First-principles data

According to PBEsol+D3, Ba3 Ca1 O4 [Cmmm] has a volume of 18.8 Å³/atom.